crystal  space group  theory  computed band gap [eV]  measured
NbBiRb2O6  Fm-3m  G0W0 with spin-orbit coupling  1.9  -
Sn3Ti4Pb7O21  R3  DD-r2SCANH with spin-orbit coupling  4.0  -
CsPbF3  Ima2  HSE06  5.1  -
BeOsSi  Fdd2  HSE06  1.8  -
W2LiO6  P4_2/mnm  HSE06  0.0  -
BeTe  F-43m  G0W0 with spin-orbit coupling  3.0  band gap = 2.8 eV (indirect)
CdAl2SiP4  I-42m  HSE06  2.3  -
TaTiYO6  P312  r2SCANh  4.8  -
Ba3CaAlO8As  Pc  HSE06  4.9  -
Hf3YKCN4  R3m  HSE06  1.3  -
AcScO3  R-3c  r2SCAN+rVV10  4.6  -
In6Cs3Sb2As4  Immm  r2SCAN+rVV10  0.0  -
LiSiC  P-3m1  HSE06  0.0  -
Ge3O3N2  Cmc2_1  r2SCAN  2.7  -
Ag2Ti2VO10P  Pna2_1  HSE06  3.5  -
CsNbO2F2  Pc  an optimally tuned hybrid with spin-orbit coupling  5.0  -